Computed values

With r2SCAN, we obtain for Nb5MoN6 [P-31m] a volume of 10.7 A^3/atom.
Calculations on L12 PuPd3 with PBEsol yield a near-Fermi-level density of states (DOS, window half-width ≈ 0.2 eV) of 6.132 states/eV per atom and an average Fermi velocity of 0.789 10⁵ m/s.
With PBEsol, we obtain for the (110) surface of MnRuCoSi [F-43m] (8.1 Å film) a work function φ of 4.76 eV.
With PET-OMAD-S (machine-learned potential), we obtain for Al_Ge in LaPtGeSi [P2_1/m] (1/8 substitution) a substitutional energy of 0.25 eV.
With vdW-DF-C09, we obtain for Ta2W4Mo(010) [Cm] (film 11.2 angstroms in thickness) a calculated bandgap energy of 0.00 eV.
Calculations on Co2PdNi2(101) [I4/mmm] (film 10.0 angstroms in thickness) with PBEsol yield a calculated bandgap energy of 0.00 eV.
Calculations on ScRhCoIn(110) [F-43m] (film 11.0 angstroms in thickness) with LDA yield a work function φ of 4.47 eV.
Calculations on a neutral Ga vacancy (5-fold site) in BaPt2Ga2 [P4/nmm] (30-atom cell, from the pure elements) with PBEsol yield a ΔE_f of 1.80 eV.
With PBEsol, we obtain for Pd2InSb(001) [P2_1/c] (film 6.1 angstroms in thickness) a work function φ of 4.34 eV.
With HISS, we obtain for Cd3SnSe4(100) [I-42m] (film 6.2 angstroms in thickness) a calculated minimum direct band gap of 1.933 eV.
With vdW-DF-cx, we obtain for ordered Mg0.5Zn0.5La(110) [P4/mmm] (film 10.7 angstroms in thickness) a work function φ of 2.19 eV.
With HSE06, we obtain for Cd6SSe5(100) [Cmmm] (film 8.4 angstroms in thickness) (remark: doubtful) a calculated minimum direct band gap of 0.706 eV.
Calculations on Zr4PtZn(100) [C2/m] (film 16.3 angstroms in thickness) with PBEsol yield a surface formation energy of 2.21 J/m².
With r2SCAN, we obtain for FeNi5 [Cmmm] a magnetic moment per atom of 1.08 μB per atom.
Calculations on Co3Si4 [C2/m] with SG4 yield a near-Fermi-level density of states (DOS, window half-width ≈ 0.4 eV) of 0.753 states/eV per atom.
Calculations on a 2D sheet of InGaSSe2 [R3m] (1-layer slab) with r²SCAN+D3(BJ) (remark: doubtful) yield an E_vac − E_VBM of 4.92 eV.
Calculations on Hf_V in barium orthovanadate [R-3m] (1/4 substitution) with SCAN+rVV10 (remark: doubtful: it includes the strain energy of another functional's geometry) yield a substitutional energy of 1.79 eV.
Calculations on NbPt3 [I4/mmm] with r2SCAN yield an E_form of -0.71 eV per atom.
Calculations on Y6NiSi2 [P-62m] with PBEsol+DMFT yield a calculated bandgap energy of 0.00 eV.
Calculations on SrCa2Cu9(100) [C2/m] (film 12.6 angstroms in thickness) with optB88-vdW (remark: doubtful: the k-mesh, or the interpolation on it, may be too coarse) yield a near-Fermi-level density of states (DOS, window half-width ≈ 0.2 eV) of 0.382 states/eV per atom.
With optB86b-vdW, we obtain for Pd_Si (9-fold site) in pentatantalum trisilicide [Fmmm] (1/12 substitution) a near-Fermi-level density of states (DOS, window half-width ≈ 0.4 eV) of 0.340 states/eV per atom.
Calculations on V_Sn⁰ in ordered Sn0.25Ge0.75 [Pmm2] (32-atom cell, Sn-rich growth conditions) with MACE-MPA-0 (machine-learned potential) yield a ΔE_f of 1.57 eV.
With PBEsol, we obtain for BaPdIn(10-10) [P-62m] (film 20.1 angstroms in thickness) a near-Fermi-level density of states (DOS, window half-width ≈ 0.2 eV) of 0.633 states/eV per atom.
Calculations on the (010) surface of Pb5S3Te2 [R-3m] (8.7 Å film) with rSCAN yield a conduction band minimum below the vacuum level of 3.46 eV.